{"formula": "Cd₂SSe₂Zn", "sg": "Cmc2₁", "xc": "HSE06, with r2SCAN's spin-orbit correction", "theoretical absorber band gap in the cell [eV]": 1.91}
{"formula": "half-Heusler PtSnTi", "case": "light: 638, lifetime: 1, gap: G0W0, bands: semilocal", "xc": "G0W0@r2SCAN, with r2SCAN's spin-orbit correction", "theoretical absorber band gap in the cell [eV]": 0.87}
{"formula": "ilmenite-type O₃TiZn", "sg": "R3̄", "measured": "band gap = 3.1 eV", "xc": "HSE06, without spin-orbit coupling", "theoretical absorber band gap in the cell [eV]": 4.74}
{"formula": "Al2GeTe", "sg": "I-42d", "xc": "HSE06, with r2SCAN's spin-orbit correction", "theoretical absorber band gap in the cell [eV]": 1.48}
{"formula": "CuInTeS", "sg": "Cc", "case": "light: 638, lifetime: 1, gap: HSE06, bands: semilocal", "xc": "HSE06, with r2SCAN's spin-orbit correction", "theoretical absorber band gap in the cell [eV]": 1.06}
{"formula": "La3CuSnSe7", "sg": "P63", "case": "light: 520, lifetime: 1, gap: HSE06, bands: semilocal, shift: -0.53", "xc": "HSE06, with r2SCAN's spin-orbit correction and a shift set by hand", "remark": "with an input set by hand", "theoretical absorber band gap in the cell [eV]": 1.65}
{"formula": "CdAlSbS", "sg": "R3m", "xc": "HSE06, with r2SCAN's spin-orbit correction", "theoretical absorber band gap in the cell [eV]": 0.85}
{"formula": "Ba₃MoN₄", "sg": "Pbca", "case": "light: 405, lifetime: 1, gap: HSE06, bands: semilocal, electron mobility: 2, hole mobility: 2", "xc": "HSE06, with r2SCAN's spin-orbit correction", "remark": "with an input set by hand", "theoretical absorber band gap in the cell [eV]": 2.80}